Simulation summary

| Compound | Symmetry | Method | Calculated band gap [eV] |
|---|---|---|---|
| cubic Li2Co3NbO8 | P4_332 | r2SCAN+rVV10 | 1.7 |
| In2Si2O7 | C2/m | r2SCANh | 4.6 |